## rhombohedral SiBiTe₃ [R-3], sheet, thickness of 3 layers
rVV10 results
cleavage energy: 0.37 J/m^2

## tetragonal ordered Ta₀.₂₅Nb₀.₇₅Ru(110) surface [P4/mmm], slab thickness = 4.3 Å
PBEsol results
work function: 4.43 eV

## Sc5GeSeS4 [C2/m]
PET-OMAD-S (machine-learned potential) results
E_form: -1.78 eV atom⁻¹

## orthorhombic AgYSrSSe₂ [Cmcm]
HSE03 results
calculated band gap: 2.14 eV